Calculated properties

When Ti₂TaWC₄ (P2/m, No. 10) is calculated with r²SCAN, the density of states within about 0.2 eV of the Fermi level is 0.330 states/eV per atom.
When Kr (P63/mmc) (at 1 GPa) is calculated with vdW-DF3-opt1 (remark: without LO-TO splitting), the highest zone-center phonon is 83 cm-1.
We ran optB88-vdW on TaRu₅ (Cmmm, No. 65) and found that its density of states within about 0.2 eV of the Fermi level is 1.014 states/eV per atom.
We ran r²SCAN on In₂PtAg (P4/mmm, No. 123) and found that its volume is 18.9 Å³/atom.
When KYRuH₆ (F4̄3m, No. 216) is calculated with MACE-MPA-0 (machine-learned potential), the formation energy is -0.45 eV/atom.
When Sc₂InGaN₄ (Cmmm, No. 65) is calculated with PBEsol, the volume is 11.2 Å³/atom.
When VCu (P4/mmm, No. 123) (at the lattice parameters of VPt) is calculated with optB86b-vdW, the lowest optical phonon at the zone centre (negative if imaginary) is 170.5 cm⁻¹.
We ran LDA on HfRuI₆ (P3̄1m, No. 162) and found that its lowest optical phonon at the zone centre (negative if imaginary) is -52.73 cm⁻¹.